r²SCAN run on NiAuSn2 (P-3m1), 119Sn Mössbauer spectrum finished: isomer shift (IS) at the Sn site relative to CaSnO₃ or SnO₂ = 1.91 mm/s, nuclear quadrupole splitting of Sn = -0.62 mm/s, Vzz at the Sn nucleus = 7.45 ×10²¹ V/m², Sn quadrupolar asymmetry parameter ηQ = 0.00
r2SCAN+rVV10 run on Tl₂PuSnSe₄ (P2/m), 119Sn Mössbauer effect finished: isomer shift (IS) at the Sn site relative to CaSnO₃ or SnO₂ = 3.41 mm/s, nuclear quadrupole splitting of Sn = -0.15 mm/s, Vzz at the Sn nucleus = 1.74 ×10²¹ V/m², Sn quadrupolar asymmetry parameter ηQ = 0.28
r²SCAN run on SnMoF₆ (C2/m), 119Sn Mössbauer effect finished: isomer shift (IS) at the Sn site relative to CaSnO₃ or SnO₂ = 4.63 mm/s, nuclear quadrupole splitting of Sn = 0.49 mm/s, Vzz at the Sn nucleus = -5.90 ×10²¹ V/m², Sn quadrupolar asymmetry parameter ηQ = 0.16
r²SCAN run on CuAgSn (F-43m), 119Sn Mössbauer spectrum finished: isomer shift (IS) at the Sn site relative to CaSnO₃ or SnO₂ = 2.05 mm/s, nuclear quadrupole splitting of Sn = 0.00 mm/s
r2SCAN+rVV10 run on SnTeS₄ (P2/m), 119Sn Mössbauer effect finished: isomer shift (IS) at the Sn site relative to CaSnO₃ or SnO₂ = 1.11 mm/s, nuclear quadrupole splitting of Sn = -0.10 mm/s, Vzz at the Sn nucleus = 1.22 ×10²¹ V/m², Sn quadrupolar asymmetry parameter ηQ = 0.39
r²SCAN run on Ca₂Ir₂Zn₃Sn (Cm), 119Sn Mössbauer effect finished: isomer shift (IS) at the Sn site relative to CaSnO₃ or SnO₂ = 1.80 mm/s, nuclear quadrupole splitting of Sn = -0.57 mm/s, Vzz at the Sn nucleus = 6.33 ×10²¹ V/m², Sn quadrupolar asymmetry parameter ηQ = 0.77
r²SCAN run on Mn₂Ni₉Sn (P4/mmm), 119Sn Mössbauer effect finished: isomer shift (IS) at the Sn site relative to CaSnO₃ or SnO₂ = 1.37 mm/s, nuclear quadrupole splitting of Sn = -0.13 mm/s, Vzz at the Sn nucleus = 1.54 ×10²¹ V/m², Sn quadrupolar asymmetry parameter ηQ = 0.00
r²SCAN run on BaSnNb₂O₈ (C2/m), 119Sn Mössbauer effect finished: isomer shift (IS) at the Sn site relative to CaSnO₃ or SnO₂ = -0.04 mm/s, nuclear quadrupole splitting of Sn = 0.39 mm/s, Vzz at the Sn nucleus = -4.67 ×10²¹ V/m², Sn quadrupolar asymmetry parameter ηQ = 0.24
r2SCAN+rVV10 run on RbTl₂SnBr₅ (Cmcm), 119Sn Mössbauer effect finished: isomer shift (IS) at the Sn site relative to CaSnO₃ or SnO₂ = 3.94 mm/s, nuclear quadrupole splitting of Sn = -0.27 mm/s, Vzz at the Sn nucleus = 3.14 ×10²¹ V/m², Sn quadrupolar asymmetry parameter ηQ = 0.37
r²SCAN run on La₃IrIn₃Sn₂ (P6̄2m), 119Sn Mössbauer effect finished: isomer shift (IS) at the Sn site relative to CaSnO₃ or SnO₂ = 1.92 mm/s, nuclear quadrupole splitting of Sn = 1.65 mm/s, Vzz at the Sn nucleus = -19.9 ×10²¹ V/m², Sn quadrupolar asymmetry parameter ηQ = 0.00
r²SCAN run on SrPt₂AlSn (P2₁/m), 119Sn Mössbauer effect finished: isomer shift (IS) at the Sn site relative to CaSnO₃ or SnO₂ = 1.69 mm/s, nuclear quadrupole splitting of Sn = -0.12 mm/s, Vzz at the Sn nucleus = 1.45 ×10²¹ V/m², Sn quadrupolar asymmetry parameter ηQ = 0.21
r²SCAN run on Au₂PdSn (P4/mmm), 119Sn Mössbauer effect finished: isomer shift (IS) at the Sn site relative to CaSnO₃ or SnO₂ = 1.81 mm/s, nuclear quadrupole splitting of Sn = -0.35 mm/s, Vzz at the Sn nucleus = 4.20 ×10²¹ V/m², Sn quadrupolar asymmetry parameter ηQ = 0.00
r²SCAN run on Er₂Au₂Sn (P4₂/mnm), 119Sn Mössbauer effect finished: isomer shift (IS) at the Sn site relative to CaSnO₃ or SnO₂ = 1.94 mm/s, nuclear quadrupole splitting of Sn = -0.32 mm/s, Vzz at the Sn nucleus = 3.87 ×10²¹ V/m², Sn quadrupolar asymmetry parameter ηQ = 0.00
r2SCAN+rVV10 run on K₃Sc₃SnSe₈ (R3̄m), 119Sn Mössbauer effect finished: isomer shift (IS) at the Sn site relative to CaSnO₃ or SnO₂ = 1.36 mm/s, nuclear quadrupole splitting of Sn = 0.15 mm/s, Vzz at the Sn nucleus = -1.78 ×10²¹ V/m², Sn quadrupolar asymmetry parameter ηQ = 0.00
r²SCAN run on Sr2Au3Al4Sn (P-4m2), 119Sn Mössbauer spectrum finished: isomer shift (IS) at the Sn site relative to CaSnO₃ or SnO₂ = 2.00 mm/s, nuclear quadrupole splitting of Sn = 1.37 mm/s, Vzz at the Sn nucleus = -16.6 ×10²¹ V/m², Sn quadrupolar asymmetry parameter ηQ = 0.00
r²SCAN run on BaMn₂Sn₂ (I4/mmm), 119Sn Mössbauer effect finished: isomer shift (IS) at the Sn site relative to CaSnO₃ or SnO₂ = 1.82 mm/s, nuclear quadrupole splitting of Sn = -1.64 mm/s, Vzz at the Sn nucleus = 19.8 ×10²¹ V/m², Sn quadrupolar asymmetry parameter ηQ = 0.00
r²SCAN run on MnSnS₂ (R3̄m), 119Sn Mössbauer effect finished: isomer shift (IS) at the Sn site relative to CaSnO₃ or SnO₂ = 3.02 mm/s, nuclear quadrupole splitting of Sn = -0.84 mm/s, Vzz at the Sn nucleus = 10.1 ×10²¹ V/m², Sn quadrupolar asymmetry parameter ηQ = 0.00
r²SCAN run on Sr3Pt7Sn2 (R-3m), 119Sn Mössbauer spectrum finished: isomer shift (IS) at the Sn site relative to CaSnO₃ or SnO₂ = 1.59 mm/s, nuclear quadrupole splitting of Sn = 0.98 mm/s, Vzz at the Sn nucleus = -11.8 ×10²¹ V/m², Sn quadrupolar asymmetry parameter ηQ = 0.00
r2SCAN+rVV10 run on PdSnBi (F4̄3m), 119Sn Mössbauer effect finished: isomer shift (IS) at the Sn site relative to CaSnO₃ or SnO₂ = 2.45 mm/s, nuclear quadrupole splitting of Sn = 0.00 mm/s
r²SCAN run on K₂Tl₂SnO₆ (C2/m), 119Sn Mössbauer effect finished: isomer shift (IS) at the Sn site relative to CaSnO₃ or SnO₂ = 0.31 mm/s, nuclear quadrupole splitting of Sn = -0.41 mm/s, Vzz at the Sn nucleus = 4.94 ×10²¹ V/m², Sn quadrupolar asymmetry parameter ηQ = 0.08
r2SCAN+rVV10 run on Sn₂SbTe₄ (Cmmm), 119Sn Mössbauer effect finished: isomer shift (IS) at the Sn site relative to CaSnO₃ or SnO₂ = 3.06 mm/s, nuclear quadrupole splitting of Sn = 0.29 mm/s, Vzz at the Sn nucleus = -3.54 ×10²¹ V/m², Sn quadrupolar asymmetry parameter ηQ = 0.09
r²SCAN run on CaNi₂Sn (Pmma), 119Sn Mössbauer effect finished: isomer shift (IS) at the Sn site relative to CaSnO₃ or SnO₂ = 1.92 mm/s, nuclear quadrupole splitting of Sn = -0.81 mm/s, Vzz at the Sn nucleus = 9.70 ×10²¹ V/m², Sn quadrupolar asymmetry parameter ηQ = 0.28
r²SCAN run on LiCrSnCl₆ (P3̄1c), 119Sn Mössbauer effect finished: isomer shift (IS) at the Sn site relative to CaSnO₃ or SnO₂ = 4.34 mm/s, nuclear quadrupole splitting of Sn = 0.11 mm/s, Vzz at the Sn nucleus = -1.39 ×10²¹ V/m², Sn quadrupolar asymmetry parameter ηQ = 0.00
r²SCAN run on Au₃Sn₂Ge₂ (C2/m), 119Sn Mössbauer effect finished: isomer shift (IS) at the Sn site relative to CaSnO₃ or SnO₂ = 2.72 mm/s, nuclear quadrupole splitting of Sn = -1.05 mm/s, Vzz at the Sn nucleus = 12.5 ×10²¹ V/m², Sn quadrupolar asymmetry parameter ηQ = 0.31
r²SCAN run on Sc₁₀Sn₃As₃ (P6̄2m), 119Sn Mössbauer effect finished: isomer shift (IS) at the Sn site relative to CaSnO₃ or SnO₂ = 1.80 mm/s, nuclear quadrupole splitting of Sn = -0.92 mm/s, Vzz at the Sn nucleus = 11.0 ×10²¹ V/m², Sn quadrupolar asymmetry parameter ηQ = 0.08
r²SCAN run on BaPd4SnP2 (P4/mmm), 119Sn Mössbauer spectrum finished: isomer shift (IS) at the Sn site relative to CaSnO₃ or SnO₂ = 1.93 mm/s, nuclear quadrupole splitting of Sn = 0.39 mm/s, Vzz at the Sn nucleus = -4.65 ×10²¹ V/m², Sn quadrupolar asymmetry parameter ηQ = 0.00
r²SCAN run on Ti₅Sn₃Si (P6₃/mcm), 119Sn Mössbauer effect finished: isomer shift (IS) at the Sn site relative to CaSnO₃ or SnO₂ = 1.71 mm/s, nuclear quadrupole splitting of Sn = 1.10 mm/s, Vzz at the Sn nucleus = -12.6 ×10²¹ V/m², Sn quadrupolar asymmetry parameter ηQ = 0.53
r²SCAN run on Ca₂Pt₂Sn (C2/c), 119Sn Mössbauer effect finished: isomer shift (IS) at the Sn site relative to CaSnO₃ or SnO₂ = 1.70 mm/s, nuclear quadrupole splitting of Sn = 0.41 mm/s, Vzz at the Sn nucleus = -4.84 ×10²¹ V/m², Sn quadrupolar asymmetry parameter ηQ = 0.31
r²SCAN run on La₆CoRuSn₂ (I4/mmm), 119Sn Mössbauer effect finished: isomer shift (IS) at the Sn site relative to CaSnO₃ or SnO₂ = 1.82 mm/s, nuclear quadrupole splitting of Sn = 0.05 mm/s, Vzz at the Sn nucleus = -0.62 ×10²¹ V/m², Sn quadrupolar asymmetry parameter ηQ = 0.00
r2SCAN+rVV10 run on K₂HgSnTe₄ (I4̄2m), 119Sn Mössbauer effect finished: isomer shift (IS) at the Sn site relative to CaSnO₃ or SnO₂ = 1.86 mm/s, nuclear quadrupole splitting of Sn = 0.08 mm/s, Vzz at the Sn nucleus = -0.95 ×10²¹ V/m², Sn quadrupolar asymmetry parameter ηQ = 0.00
r²SCAN run on PtSnTe (P2₁3), 119Sn Mössbauer effect finished: isomer shift (IS) at the Sn site relative to CaSnO₃ or SnO₂ = 2.07 mm/s, nuclear quadrupole splitting of Sn = -1.60 mm/s, Vzz at the Sn nucleus = 19.3 ×10²¹ V/m², Sn quadrupolar asymmetry parameter ηQ = 0.00
r²SCAN run on Ga₅Sn (Immm), 119Sn Mössbauer effect finished: isomer shift (IS) at the Sn site relative to CaSnO₃ or SnO₂ = 2.57 mm/s, nuclear quadrupole splitting of Sn = 1.04 mm/s, Vzz at the Sn nucleus = -11.4 ×10²¹ V/m², Sn quadrupolar asymmetry parameter ηQ = 0.80